monoclinic YSc3Si6N8O6 (space group #8)
functional: DFT (r2SCAN)
remark: doubtful: it includes the strain energy of another functional's geometry
formation energy: -2.25 eV/atom

trigonal Sc2Ge2Se5 (space group #164), 2D sheet, 1-layer slab
functional: rev-vdW-DF2
mean distance to the nearest neighbour: 2.717 Å
height between the outermost atoms: 12.81 Å
lattice constant a: 3.913 Å